Calculated properties

## Ba2InSbSe5 (space group Cmc2_1), (100) face, Ba2InSbSe5 termination above Ba2InSbSe5
r²SCAN+rVV10 results
tensile surface stress averaged over directions: 0.0 N/m